Computed values

Calculations on Ta(NMe2)5 adsorbed on Ir(111), with a quarter layer of O in fcc hollows (2×2) (coverage 0.98 per nm², intact) with r2SCAN+rVV10 (remark: at best metastable, as a reacted form is lower in r2SCAN+rVV10) yield a substrate deformation energy E$_{def}$,sub of 0.07 eV, an E$_{def}$(adsorbate) of 0.57 eV, an interaction energy (E$_{int}$) of the distorted fragments, adsorbate and surface of -2.75 eV and an adsorption energy contribution from nonlocal vdW correlation of -1.25 eV.

Calculations on acetone adsorbed on Ru(0001), with a quarter layer of O in hcp hollows (2×2) (molecularly adsorbed at 0.99 per nm²) with r2SCAN+rVV10 yield a substrate deformation energy E$_{def}$,sub of 0.04 eV, an E$_{def}$(adsorbate) of 0.08 eV, an interaction energy (E$_{int}$) of the distorted fragments, adsorbate and surface of -1.38 eV and an adsorption energy contribution from nonlocal vdW correlation of -0.37 eV.